Q: What does DFT (r2SCAN) give for triclinic Cu₄Si₂TeSe₅ in P1, No. 1?
A: The volume is 21.5 Å³/atom.